Calculated properties

crystal & symmetry & case & theory & remark & result \\
\hline
AlZnAsS & R3m & vacant Zn site & DD-RSH-CAM & further charges may be stable & charge-state transition level (2−/1−) referenced to the VBM 1.12 eV; charge-state transition level (2−/1−) under the CBM 1.53 eV \\
strontium gallium oxide (Sr5Ga6O14) & P21/c & Dy-on-Sr substitution, Wyckoff position 4e at (0.16, 0.09, 0.47) & HSE06 & 4f levels left out & charge-state transition level (0/1+) referenced to the VBM 4.72 eV; charge-state transition level (0/1+) under the CBM 0.04 eV; charge-state transition level (1−/0) referenced to the VBM 4.74 eV; charge-state transition level (1−/0) under the CBM 0.02 eV \\